HSE06 hybrid DFT gives antimony replacing nitrogen (SbN) in wurtzite GaN [P63mc] (charge +2, spin 1, about C1 symmetry, nucleus: Ga with 3 N at 1.89 to 1.90 Å and 1 Sb at 2.51 Å, 2.51 Å from the atom with the most spin) (remark: the ground state is unsure) a quadrupole coupling eQVzz/h of ⁶⁹Ga of 61.5 MHz, a field-gradient asymmetry η of 0.11, a net spin on the atom (in its Voronoi cell) of 0.105 electrons, a net s spin on the atom (in its PAW sphere) of -0.005 electrons, a net p spin on the atom (in its PAW sphere) of 0.045 electrons and a net d spin on the atom (in its PAW sphere) of 0.022 electrons.

HSE06 hybrid DFT predicts that the magnesium–oxygen complex (Mg_Zn–O_i) in monoclinic InGaZnO4 [P2/m] (Ga and Zn ordered in rows, charge +1, spin 1/2, about Cs symmetry, nucleus: Ga with 5 O at 1.87 to 2.14 Å, 4.49 Å from the atom with the most spin, mean of 2 alike) has a quadrupole coupling eQVzz/h of ⁶⁹Ga of -9.82 MHz, a field-gradient asymmetry η of 0.79, a net spin on the atom (in its Voronoi cell) of 0.000 electrons and a net d spin on the atom (in its PAW sphere) of 0.001 electrons.

DD-PBE0 on HSE06 geometries predicts that magnesium replacing gallium (MgGa) in monoclinic Ga2O3 (charge +1, spin 1, on the Ga site with 6 O at a mean 2.00 Å, about C1 symmetry, nucleus: Ga with 4 O at 1.81 to 1.90 Å, 4.58 Å from the atom with the most spin) has a quadrupole coupling eQVzz/h of ⁶⁹Ga of 31.6 MHz and a net spin on the atom (in its Voronoi cell) of -0.005 electrons.